compound & space group & functional & remark & result \\
\hline
ZnHgSeTe & R3m & GGA-PBE & - & volume per atom 30.2 A^3/atom \\
tetragonal aluminium niobate & P$\bar{4}$m2 & WC & doubtful & hole conductivity effective mass (directional harmonic mean) 1.069 m0 \\